Task: estimate the DFT code (LDA, charged gate) result for F|Si4|CN at +2.7% strain with 17×10¹² holes per cm².
Answer: electric-field-induced band gap shift 11 meV, gate bias (V_G) -3.58 V and CET 1.78 nm

Task: estimate the VASP (PBE, rigid bands) result for H|Si1Ge1|H at −1% strain with 25×10¹² holes per cm².
Answer: electric-field-induced band gap shift -68 meV